Q: What does r²SCAN+U give for Ni5O8 in P2/m, #10?
A: The net magnetic moment μ is 0.0 μB per atom.